Calculated properties

[PBEsol ΔSCF on r2SCAN+rVV10 geometries] hydroxylated α-Al2O3(0001), with 15.3 bridging OH per nm², Al atom (in C4H10AlO4; bonded to O and C, and to 3 O of the surface) of the adsorbed product of the step O-AlMe(OiPr)* + O3 → O-AlMe(OCMe2-OOOH)* (earlier: AlMe2(OiPr) monomer binds at O-H and loses Me as CH4), coverage 0.73 per nm² (remark: its lab check passed, but had no case like this; its calibration, in a metal, may not carry over; the product may have lower forms): core-level Al 2p3/2 binding energy (from the vacuum level of the adsorbate-free surface, calibrated to one measured line) = 77.47 eV
[PBEsol ΔSCF on r2SCAN+rVV10 geometries] clean AlN(10-10), surface Al atom (bonded to 3 N, and to Cl of the adsorbate; 0.1 Å below the adsorbate-free surface's top heavy atom) beside intact adsorbed Cl2, 1.08 nm⁻² coverage (remark: its lab check passed, but had no case like this; its calibration, in a metal, may not carry over; at best metastable, as a reacted form is lower): core-level Al 2p3/2 binding energy (from the vacuum level of the adsorbate-free surface, calibrated to one measured line) = 78.26 eV
[RPBE ΔSCF on r2SCAN+rVV10 geometries] bare Al(111) slab, surface Al atom (bonded to 8 Al, and to Mo of the adsorbate; 0.1 Å below the adsorbate-free surface's top heavy atom) beside reacted MoF6 (split into F4Mo (on Al) and 2 × F (on Al)), 0.91 nm⁻² coverage (remark: its lab check passed, but had no case like this; other products may be lower): core-level Al 2p3/2 binding energy (from the Fermi level, calibrated to one measured line) = 72.28 eV, core-level Al 2p3/2 binding-energy shift (relative to the substrate's own line) = -0.36 eV
[PBEsol ΔSCF on r2SCAN+rVV10 geometries] bare α-quartz SiO2(0001), closed by siloxane bridges, Al atom (bonded to O and 2 C, and to O of the surface) of intact adsorbed AlMe2(OiPr), coverage 0.70 per nm² (remark: its lab check passed, but had no case like this; its calibration, in a metal, may not carry over): core-level Al 2p3/2 binding energy (from the vacuum level of the adsorbate-free surface, calibrated to one measured line) = 79.24 eV